LC-ωPBE-D3(BJ)/SMD//B3LYP-D4 predicts that the aqueous cleavage of the Si-C bond of SiF3-CH2OH (a cluster model of a low-k film, as made or after a plasma) by HF2⁻ (3 further explicit waters, etchant at 1 mol/L, associative path) (remark: this method missed its lab check) has a Gibbs free energy of the reactant complex relative to the separated reactants at 25 °C of 29.5 kJ/mol, a Gibbs free energy of the first intermediate (adduct) relative to the separated reactants at 25 °C of -15.3 kJ/mol, a ΔG(TS2, Si–F formation + H transfer) vs. separated reactants at 25 °C of 10.2 kJ/mol, a Gibbs free energy of the second intermediate (adduct) relative to the separated reactants at 25 °C of -0.3 kJ/mol, a TS3 Gibbs energy relative to the separated reactants at 25 °C (Si-C breaks, H transfers) of 96.2 kJ/mol and a relative Gibbs energy of the post-reaction complex (25 °C, separated reactants as zero) of -118.2 kJ/mol.

r2SCAN-D4/SMD//B3LYP-D4 gives the aqueous oxidation of the Si-Si bond of SiH2-SiH2 in the ring SiH2(SiH2)4 (a cluster model of amorphous silicon) by H2O2 (3 further explicit waters, etchant at 1 mol/L, multistep oxidation) (remark: this method missed its lab check) a Gibbs free energy of the reactant complex relative to the separated reactants at 25 °C of 29.5 kJ/mol, a G_rel of the intermediate (adduct, 25 °C, separated reactants as reference) of 83.3 kJ/mol, a relative Gibbs energy of TS2 at 25 °C (forming Si-O, breaking Si-Si and O-O, transferring H, separated reactants = 0) of 84.8 kJ/mol and a relative Gibbs energy of the post-reaction complex (25 °C, separated reactants as zero) of -454.4 kJ/mol.

LC-ωPBE-D3(BJ)/SMD//B3LYP-D4 predicts that the aqueous oxidation of the Si-H bond of SiH2(GeH3)-H (a cluster model of SiGe) by H2O2 with NH3 (3 further explicit waters, etchant at 1 mol/L, its parts already together, multistep oxidation) (remark: this method missed its lab check) has a Gibbs free energy of the reactant complex relative to the separated reactants at 25 °C of 25.8 kJ/mol, an activation free energy from the separated reactants to the first transition state (Si–O bond formation) at 25 °C of 61.7 kJ/mol, a G_rel of the intermediate (adduct, 25 °C, separated reactants as reference) of 59.6 kJ/mol, a G(TS2) − G(separated reactants) at 25 °C (TS2: H–O formation, Si–H and O–O cleavage) of 133.2 kJ/mol and a relative Gibbs energy of the post-reaction complex (25 °C, separated reactants as zero) of -393.0 kJ/mol.

DLPNO-CCSD(T)/CBS//B3LYP-D4 plus ωB97M-V/SMD solvation predicts that Si–N bond cleavage in the silicon nitride cluster model Si(NH2)F2-NHSiH3 by two HF molecules in aqueous solution (3 further explicit waters, etchant at 1 mol/L, its parts already together, associative path) (remark: this method missed its lab check) has a Gibbs free energy of the reactant complex relative to the separated reactants at 25 °C of 35.6 kJ/mol, an activation free energy from the separated reactants to the first transition state (Si–F bond formation) at 25 °C of 38.8 kJ/mol, a Gibbs free energy of the first intermediate (adduct) relative to the separated reactants at 25 °C of -41.0 kJ/mol, a ΔG(TS2, Si–F formation + H transfer) vs. separated reactants at 25 °C of -17.2 kJ/mol, a Gibbs free energy of the second intermediate (adduct) relative to the separated reactants at 25 °C of -38.9 kJ/mol and an Int3 adduct free energy vs. free reactants (25 °C) of -120.7 kJ/mol.

DLPNO-CCSD(T)/CBS//B3LYP-D4 plus ωB97M-V/SMD solvation gives the reaction in which water, assisted by HF, cleaves the B–F bond of [BF3-F]⁻ in aqueous solution (3 further explicit waters, etchant at 1 mol/L, direct path with no adduct) (remark: this method missed its lab check) a Gibbs free energy of the reactant complex relative to the separated reactants at 25 °C of 28.6 kJ/mol, a Gibbs free energy of the transition state (B–O formation, B–F cleavage, 3 H transfers) relative to the separated reactants at 25 °C of 144.6 kJ/mol and a relative Gibbs energy of the post-reaction complex (25 °C, separated reactants as zero) of 56.2 kJ/mol.

ωB97M-V/C-PCM//B3LYP-D4 gives H3PO4 attack on the Si-O bond of Si(OH)2-O in the Si(OH)2O(SiH2O)4 ring, a cluster model of SiO2, in water with H3O⁺ present (3 further explicit waters, etchant at 1 mol/L, its parts already together, associative path) (remark: this method missed its lab check) a Gibbs free energy of the reactant complex relative to the separated reactants at 25 °C of 33.0 kJ/mol, an activation free energy from the separated reactants to the first transition state (Si–O bond formation) at 25 °C of 72.6 kJ/mol, a Gibbs free energy of the first intermediate (adduct) relative to the separated reactants at 25 °C of 59.1 kJ/mol, a G_rel of the 2nd TS (H transfer, 25 °C, reference: reactants at infinite separation) of 74.1 kJ/mol, a Gibbs free energy of the second intermediate (adduct) relative to the separated reactants at 25 °C of 68.3 kJ/mol and a relative Gibbs energy of the post-reaction complex (25 °C, separated reactants as zero) of 44.3 kJ/mol.

ωB97M-V/SMD//B3LYP-D4 predicts that the oxidation of Ge(GeH3)(SiH3)2-H (a cluster analogue of SiGe) at its Ge-H bond by ethaneperoxoic acid in aqueous media (3 further explicit waters, etchant at 1 mol/L, one-step oxidation) (remark: this method missed its lab check) has a Gibbs free energy of the reactant complex relative to the separated reactants at 25 °C of 20.1 kJ/mol and a relative Gibbs energy of the post-reaction complex (25 °C, separated reactants as zero) of -331.6 kJ/mol.

LC-ωPBE-D3(BJ)/SMD//B3LYP-D4 predicts that the cleavage of the Ge–H bond in the GeH2(SiH3)–H cluster model of SiGe by NH2O⁻ in aqueous solution (3 further explicit waters, etchant at 1 mol/L, associative path) (remark: this method missed its lab check) has a Gibbs free energy of the reactant complex relative to the separated reactants at 25 °C of 29.4 kJ/mol, a G_rel of the intermediate (adduct, 25 °C, separated reactants as reference) of 86.4 kJ/mol, a ΔG(separated reactants → TS2) for Ge–H bond cleavage with transfer of H at 25 °C of 127.3 kJ/mol and a relative Gibbs energy of the post-reaction complex (25 °C, separated reactants as zero) of 31.0 kJ/mol.

r2SCAN-D4/SMD//B3LYP-D4 predicts that the aqueous cleavage of the Si-O bond of Si(OH)3-OAs(OH)2 (a cluster model of arsenic-doped oxide) by F⁻ with NH4⁺ (3 further explicit waters, etchant at 1 mol/L, its parts already together, associative path) (remark: this method missed its lab check) has a Gibbs free energy of the reactant complex relative to the separated reactants at 25 °C of -3.7 kJ/mol, an activation free energy from the separated reactants to the first transition state (Si–F bond formation) at 25 °C of 32.4 kJ/mol, a G_rel of the intermediate (adduct, 25 °C, separated reactants as reference) of 18.9 kJ/mol, a ΔG‡(TS2) with respect to the separated reactants for Si–O bond scission at 25 °C of 36.9 kJ/mol and a relative Gibbs energy of the post-reaction complex (25 °C, separated reactants as zero) of 11.1 kJ/mol.

r2SCAN-D4/SMD//B3LYP-D4 predicts that Si–Ge bond oxidation in Si(GeH3)(OH)2-GeH3 (SiGe model cluster) by aqueous HO2⁻ (1 further explicit water, etchant at 1 mol/L, multistep oxidation) (remark: this method missed its lab check; with so few waters the separated reactants lie too high, so the etchant seems too reactive) has a Gibbs free energy of the reactant complex relative to the separated reactants at 25 °C of -21.7 kJ/mol, an activation free energy from the separated reactants to the first transition state (Si–O bond formation) at 25 °C of 9.1 kJ/mol, a G_rel of the intermediate (adduct, 25 °C, separated reactants as reference) of -30.3 kJ/mol, a Gibbs free energy of TS2 (Ge–O bond formation, Si–Ge and O–O bond cleavage, H transfer) relative to the separated reactants at 25 °C of -36.5 kJ/mol and a relative Gibbs energy of the post-reaction complex (25 °C, separated reactants as zero) of -482.3 kJ/mol.

DLPNO-CCSD(T)/CBS//B3LYP-D4 plus ωB97M-V/SMD solvation predicts that the aqueous cleavage of the Si-Si bond of Si(OH)3-SiH2F (a cluster model of silicon) by HF2⁻ (3 further explicit waters, etchant at 1 mol/L, associative path) (remark: this method missed its lab check) has a Gibbs free energy of the reactant complex relative to the separated reactants at 25 °C of 12.5 kJ/mol, an activation free energy from the separated reactants to the first transition state (Si–F bond formation) at 25 °C of 43.0 kJ/mol, a Gibbs free energy of the first intermediate (adduct) relative to the separated reactants at 25 °C of 26.2 kJ/mol, a Gibbs energy change from the separated reactants to transition state 2 (Si–Si bond scission) at 25 °C of 66.2 kJ/mol, a relative Gibbs energy ΔG of INT2 (bond cleaved, incoming group bound to the central atom, 25 °C, separated reactants as zero) of 34.8 kJ/mol and a free energy of the H-transfer transition state TS3 relative to the isolated reactants at 25 °C of 41.1 kJ/mol.

LC-ωPBE-D3(BJ)/SMD//B3LYP-D4 predicts that the aqueous cleavage of the Ge-O bond of GeH(SiH3)2-OH (a cluster model of SiGe) by H3PO4 (3 further explicit waters, etchant at 1 mol/L, associative path) (remark: this method missed its lab check) has a Gibbs free energy of the reactant complex relative to the separated reactants at 25 °C of 15.0 kJ/mol, a free energy of TS1 (Ge–O formation with H transfer) relative to the isolated reactants at 25 °C of 39.4 kJ/mol, a G_rel of the intermediate (adduct, 25 °C, separated reactants as reference) of 8.3 kJ/mol and a relative Gibbs energy of the post-reaction complex (25 °C, separated reactants as zero) of -2.9 kJ/mol.

PBE0-D3(BJ)/SMD//B3LYP-D4 predicts that strained SiO2 cluster model SiF2O(SiH2O) (ring), Si-O bond of SiF2-O, aqueous cleavage by HF with H3O⁺ (3 further explicit waters, etchant at 1 mol/L, its parts already together, associative path) (remark: this method missed its lab check) has a Gibbs free energy of the reactant complex relative to the separated reactants at 25 °C of 30.1 kJ/mol, a G_rel of the intermediate (adduct, 25 °C, separated reactants as reference) of -34.9 kJ/mol and a relative Gibbs energy of the post-reaction complex (25 °C, separated reactants as zero) of -94.4 kJ/mol.

ωB97M-V/SMD//B3LYP-D4 predicts that F⁻-mediated splitting of Ge(OH)3-OGe(OH)3 (GeO2 model cluster) at its Ge–O bond under aqueous conditions (1 further explicit water, etchant at 1 mol/L, associative path) (remark: this method missed its lab check; with so few waters the separated reactants lie too high, so the etchant seems too reactive) has a Gibbs free energy of the reactant complex relative to the separated reactants at 25 °C of -34.8 kJ/mol, an activation free energy from the separated reactants to the first transition state (Ge–F bond formation) at 25 °C of -26.3 kJ/mol, a G_rel of the intermediate (adduct, 25 °C, separated reactants as reference) of -46.0 kJ/mol, a ΔG‡(TS2) with respect to the separated reactants for Ge–O bond scission at 25 °C of 15.1 kJ/mol and a relative Gibbs energy of the post-reaction complex (25 °C, separated reactants as zero) of -38.2 kJ/mol.

PBE0-D3(BJ)/SMD//B3LYP-D4 predicts that the aqueous cleavage of the Si-Si bond of SiH2-SiH2 in the ring SiH2(SiH2)4 (a cluster model of amorphous silicon) by HF (3 further explicit waters, etchant at 1 mol/L, direct path with no adduct) (remark: this method missed its lab check) has a Gibbs free energy of the reactant complex relative to the separated reactants at 25 °C of 28.8 kJ/mol, a ΔG‡ relative to separated reactants (Si-F forming, Si-Si breaking, 4 H transfers, 25 °C) of 108.0 kJ/mol and a relative Gibbs energy of the post-reaction complex (25 °C, separated reactants as zero) of -29.9 kJ/mol.

ωB97M-V/C-PCM//B3LYP-D4 predicts that aqueous-phase rupture of the Hf–N linkage in HfF3-NHHf(OH)3, a molecular model of surface-oxidised hafnium nitride, by HF together with H3O⁺ (3 further explicit waters, etchant at 1 mol/L, its parts already together, a path on which the metal first binds the new group) (remark: this method missed its lab check; includes the metal's uptake of water; the metal may hold too few waters; forms with a further bridge, which can be much lower, were left out) has a Gibbs free energy of the reactant complex relative to the separated reactants at 25 °C of -265.2 kJ/mol, an activation free energy from the separated reactants to the first transition state (Hf–F bond formation) at 25 °C of -239.4 kJ/mol, a Gibbs free energy of the intermediate (bond intact, new non-water ligand on the metal) relative to the separated reactants at 25 °C of -313.7 kJ/mol, a ΔG‡(TS2) with respect to the separated reactants for Hf–N bond scission at 25 °C of -273.6 kJ/mol and a relative Gibbs energy of the post-reaction complex (25 °C, separated reactants as zero) of -406.9 kJ/mol.